Calculated properties

r²SCAN+rVV10 predicts that monoclinic Ba12As5N2 in C2/m has a nearest neighbours (Ba–N) of 2.75 Å and a nearest neighbours (Ba–As) of 3.28 Å.

DFT (r2SCAN) gives TbPdSb2 in P4/nmm a lowest plasmon of 14.98 eV.

r²SCAN+U shifted to the HSE06 gap gives CaLaTi2O6 in Pc a direct absorption at 589 nm of 7.1 per μm.

DFT (r2SCAN) gives tetragonal Pd(BF4)F in P4/n (evaluated at temperature T = 300 K) a four phonon percent of heat carrying phonons scattering of 24 and a tunnelling percent of conductivity of 10.

DFT (r2SCAN) gives Ba5Ge2Bi in I4/mcm a band centre from the valence band top (filled shells, Bi 6s) of -10.41 eV and a band centre from the valence band top (filled shells, Bi 6p) of -1.96 eV.

DFT (r2SCAN) gives La6Mg3N in R-3m a field gradient Vzz (Mg) of 0.70 ×10²¹ V/m², a field gradient's asymmetry (Mg) of 0.87, a quadrupole coupling size (Mg) of 3.37 MHz and a highest NQR line (Mg) of 0.911 MHz.

r²SCAN+rVV10 with HSE06 band edges gives the Bi2Se3O10 (100)/BiF3 (101) heterojunction (remark: this method missed its lab check) a conduction offset (film less substrate) of -0.54 eV.

r²SCAN with spin–orbit coupling gives holes in LaTe2 in P4/nmm (remark: The undoped crystal's own electrons and holes change the coefficient by 10 μV/K or more up to 10²⁰ per cm³ at 300 K, up to 10²¹ at 600 K and up to 10²¹ at 900 K, and the second set's often at heavier doping and lower temperature too. Those values hang on the overlap, and on giving electrons and holes the same relaxation time. r2SCAN can close a real gap) a Seebeck coefficient at 300 K (doping 1e+20 per cm³) of 1 μV/K.

r²SCAN with spin–orbit coupling gives GdBiV2O8 in I-4m2 an orbital moments (spins along c, Gd) of 0.014 μB and an orbital moments (spins along a, Gd) of 0.014 μB.

r²SCAN with spin–orbit coupling predicts that tetragonal Cr3Rh4Ge in I4/mmm has an orbital moments (spins along c, Ge) of -0.002 μB and an orbital moments (spins along a, Ge) of 0.000 μB.

DFT (r2SCAN) gives tetragonal Y2NbPt3Si4 in P-4m2 a field gradient Vzz (Nb) of -0.64 ×10²¹ V/m², a quadrupole coupling size (Nb) of 4.96 MHz and a highest NQR line (Nb) of 0.827 MHz.

r²SCAN with spin–orbit coupling predicts that orthorhombic ScNiRhPd in Pmmm has a magnetic anisotropy constant of 0.22 MJ/m³, a magnetic anisotropy energy of 0.079 meV per magnetic atom, a magnetic anisotropy field of 2.6 T, a magnetic hardness parameter of 2.47 and a bound on the energy product of 9 kJ/m³.

r²SCAN+rVV10 gives Ag2O (100) on top of Ag3PS4 (100) a work of separation of 0.86 J/m² and an interface dipole of 0.65 eV.

DFT (r2SCAN) predicts that YbAuGaAl2 in I4mm has a field gradient Vzz (Au) of -11.8 ×10²¹ V/m², a field gradient's asymmetry (Au) of 0.00, a quadrupole coupling size (Au) of 156 MHz and a highest NQR line (Au) of 78.0 MHz.

r²SCAN with HSE06 band edges gives the point defect Nb_Ti in monoclinic Al4TiO8 in C2/m (in the growth regime where the defect forms most readily) (remark: further charges may be stable) a formation energy with Fermi level at valence band top (charge +1) of -3.12 eV and a formation energy with Fermi level at valence band top (charge 0) of 0.24 eV.

hybrid DFT (HSE06) gives Y vacancy in Y3Cu3Sb4 in I-43d (remark: further charges may be stable) a transition level above valence band (0/-1) of 0.01 eV, a transition level below conduction band (0/-1) of 0.61 eV, a transition level above valence band (-1/-3) of 0.18 eV and a transition level below conduction band (-1/-3) of 0.45 eV.

DFT (r2SCAN) gives the 197Au Mössbauer spectrum of NaCeAu2P2 in P-3m1 a quadrupole splitting (Au) of 5.41 mm/s, a field gradient Vzz (Au) of 51.0 ×10²¹ V/m² and a field gradient's asymmetry (Au) of 0.00.

r²SCAN with spin–orbit coupling predicts that Fe2Pt3Cu2 in Cmmm has an orbital moments (spins along a, Fe) of 0.068 μB, an orbital moments (spins along a, Cu) of -0.002 μB, an orbital moments (spins along b, Fe) of 0.069 μB and an orbital moments (spins along b, Cu) of -0.005 μB.

HSE06 with spin–orbit coupling predicts that hole carriers in tetragonal NiPd3S4 in P4_2/m has a Seebeck coefficient at 600 K (doping 1e+18 per cm³) of 646 μV/K, a Seebeck coefficient at 600 K (doping 1e+19 per cm³) of 449 μV/K, a Seebeck coefficient at 600 K (doping 1e+20 per cm³) of 263 μV/K and a Seebeck coefficient at 600 K (doping 1e+21 per cm³) of 132 μV/K.

r²SCAN with HSE06 band edges gives the point defect La_Ba in monoclinic BaIn2O4 in P2_1/c (4e site, x = 0.25, y = 0.74, z = 0.31, in the growth limit that most favours the defect) (remark: further charges may be stable) a formation energy with Fermi level at valence band top (charge +1) of -2.34 eV and a formation energy with Fermi level at valence band top (charge 0) of 0.36 eV.

r²SCAN+rVV10 gives recoil-free γ-ray resonance absorption by gold-197 in trigonal AuSb2 in P-3m1 a quadrupole splitting (Au) of 0.43 mm/s, a field gradient Vzz (Au) of 4.03 ×10²¹ V/m² and a field gradient's asymmetry (Au) of 0.00.

r²SCAN+rVV10 shifted to the HSE06 gap predicts that rhombohedral TcCl3 in R-3m has a refractive index at 589 nm (across c) of 2.84 and a refractive index at 589 nm (along c) of 2.66.

HSE06 with spin–orbit coupling gives free carriers (electrons) in orthorhombic Ba(OH)Cl in Pnma a Seebeck coefficient at 900 K (doping 1e+18 per cm³) of -585 μV/K, a Seebeck coefficient at 900 K (doping 1e+19 per cm³) of -389 μV/K, a Seebeck coefficient at 900 K (doping 1e+20 per cm³) of -208 μV/K and a Seebeck coefficient at 900 K (doping 1e+21 per cm³) of -104 μV/K.

DFT (r2SCAN) gives CsRuOsO6 in Imma a field gradient Vzz (Os) of -15.7 ×10²¹ V/m², a field gradient's asymmetry (Os) of 0.84, a quadrupole coupling size (Os) of 327 MHz and a highest NQR line (Os) of 182 MHz.